DFT results

Task: estimate the LAK ΔSCF on r2SCAN geometries result for an O atom (neighbours Zn at 1.94 Å (which has 4 O), Zn at 1.98 Å (4 O), Zn at 2.02 Å (5 O), Zn at 2.06 Å (4 O); 3.24 Å from the defect) at an O vacancy holding one H (charge -1; as H on metal; the missing O was bonded to 2 Ga and 1 Zn; nearest metals Ga at 1.9 Å, Zn at 2.5 Å, Ga at 2.9 Å, Ga at 3.1 Å and In at 3.6 Å) in amorphous InGaZnO₄ (remark: not checked against measurements; a learned potential made the glass; metals trap two of the electrons, and in HSE06 such forms are almost never as stable as charge +1; includes a lasting rearrangement of the glass; without the cell's charged background, about 0.2 eV higher per unit of positive charge).
Answer: O 1s core-level shift (CLS) from the mean O binding energy in the pristine film -0.83 eV

Task: estimate the CCSD(T)//ωB97X-D3(BJ) result for the gas-phase ion-pair formation e⁻ + MeNO2 → CH2NO2⁺ (rearranged) + H⁻ + e⁻ (parent molecule: nitromethane) (remark: not checked against measurements).
Answer: thermochemical threshold at 0 K 12.77 eV

Q: What does r2SCAN on HSE06 geometries give for interstitial O in monoclinic HfO2 (P21/c) (charge +1, spin 1/2, about C1 symmetry, nucleus: O with 3 Hf at 2.05 to 2.13 Å and 1 O at 2.30 Å, 2.3 Å from the atom with the most spin)?
A: The nuclear quadrupole coupling constant of ¹⁷O is 1.10 MHz and the Voronoi spin population of the atom is 0.110 electrons.

Q: What does B2GP-PLYP-D3(BJ)//ωB97X-D3(BJ) give for dissociative electron ionisation of an isolated GeFCl₃ molecule into GeCl₃⁺, atomic fluorine and 2 outgoing electrons (remark: not checked against measurements)?
A: The thermochemical threshold at 0 K is 13.54 eV.

Q: What does CCSD(T)//ωB97X-D3(BJ) give for the gas-phase ion-pair formation e⁻ + BuPO3H2 → CH3CH2CH2CH2P(O)OH⁺ + OH⁻ + e⁻ (parent molecule: butylphosphonic acid) (remark: not checked against measurements)?
A: The thermochemical threshold at 0 K is 10.49 eV.

Q: What does binary-encounter-Bethe (BEB) theory on Hartree-Fock orbitals with an ωB97M-V threshold give for gaseous TaCl4(NSi2H6) (name: tetrachloro(disilylamido)tantalum) (remark: not checked against measurements; Hartree-Fock's electronic state may differ from DFT's)?
A: The ⟨σ_ion v⟩ for Maxwellian electrons at kT_e = 2 eV is 3.8e-16 m³/s, the ⟨σ_ion v⟩ for Maxwellian electrons at kT_e = 3 eV is 3.9e-15 m³/s, the ⟨σ_ion v⟩ for Maxwellian electrons at kT_e = 5 eV is 2.9e-14 m³/s and the ⟨σ_ion v⟩ for Maxwellian electrons at kT_e = 10 eV is 1.7e-13 m³/s.

Task: estimate the RPBE on rev-vdW-DF2 geometries result for single Fe atom on suspended single-layer 1H-TaS₂ with one V_S in the top face (remark: the same calculation in r2SCAN+rVV10 missed its lab check).
Answer: binding energy at the most stable site, relative to the free atom (positive = bound) 3.29 eV, transition-state energy relative to the isolated atom, for passage through the sheet -1.32 eV, energy change from an adatom on the pristine sheet to the most stable site 0.26 eV and transition-state energy for passing through the sheet, relative to an adatom on the pristine sheet 2.23 eV

Task: estimate the PBEsol ΔSCF on r2SCAN+rVV10 geometries result for an O atom (in ClH2HfO2; bonded to H and Hf; one of 2 alike) of the adsorbed product of the step O-HfCl2(OH)* + H2O → O-HfCl(OH)2* + HCl (earlier: HfCl4 binds at O-H and loses Cl as HCl, then H2O replaces the grafted group's Cl with OH, releasing HCl) on hydroxylated α-cristobalite SiO₂(101) (single silanols, 4.9 OH/nm²) (coverage 0.61 × 10¹⁴ cm⁻²) (remark: not checked against measurements; the product may have lower forms).
Answer: ΔBE(O 1s) vs. gas-phase H₂O (reference O bonded to 2 H) -1.93 eV

Q: What does RPBE-D3//r2SCAN+rVV10 give for Si(nPr)(OMe)3 adsorbed on Si(100)-(2×1), with one OH and one H on each dimer, and every OH on the same side of the row (non-dissociative adsorption, θ = 0.42 nm⁻²) (remark: not checked against measurements)?
A: The binding energy to the surface (negative if bound) is -0.74 eV.

Q: What does DD-PBE0 on HSE06 geometries give for substitutional N on the O site next to the H interstitial in monoclinic ZrO₂ (charge -1, spin 1/2, on the O site with 3 Zr at a mean 2.09 Å, about C1 symmetry, nucleus: Zr with 7 O at 2.05 to 2.30 Å, 5.77 Å from the atom with the most spin) (remark: hardly checked against measurements for such a metal; this charge is never the stable one; the orbital term is left out, and may be large; the isotropic part lacks core polarization)?
A: The ⁹¹Zr dipolar hyperfine term T (A∥ = a_iso + 2T) is 0.48 MHz.

Q: What does r2SCAN+rVV10 give for tetragonal (P42/nmc) Hf0.5Zr0.5O2 with Ga on 6.25% of the cation sites and compensating vacancies on 1.56% of the O sites (clamped to the polar phase's (111) plane at -2% biaxial strain, in its own lowest orientation, one quasi-random Hf15Zr15Ga2O63 cell) (remark: the tetragonal cell is distorted, and is tetragonal only on average; the cell is held, and may deform if free)?
A: The Born effective charge Z* of Ga (average) is 3.38 e, the Born effective charge Z* of Hf (average) is 5.18 e, the Born effective charge Z* of Zr (average) is 5.30 e and the Born effective charge Z* of O (average) is -2.60 e.

Task: estimate the r2SCAN+rVV10//rev-vdW-DF2 result for the reaction Ir(EtCp)(chd)(g) + 69/2 H2O2(g) → Ir(s) + 13 CO2(g) + 43 H2O(g) (chd: 1,3-cyclohexadiene) (remark: this method missed its lab check, putting depositions too far uphill).
Answer: E_elec(products) − E_elec(reactants) -110.92 eV, Gibbs free energy of reaction at 200 °C and 1 bar partial pressure of each gas -124.98 eV, Gibbs free energy of reaction at 300 °C and 1 bar partial pressure of each gas -127.76 eV and Gibbs free energy of reaction at 400 °C and 1 bar partial pressure of each gas -130.46 eV